| crystal | space group | system | theory | mean bond length d_C–Ga from the defect C to its 3 nearest Ga atoms (64-atom host supercell, 1×1×1 k-mesh) [Å] |
|---|---|---|---|---|
| zincblende gallium arsenide | F-43m, cubic | C_As–V_As center, charge state +2, Cs symmetry | PBEsol at r2SCAN's lattice | 2.018 |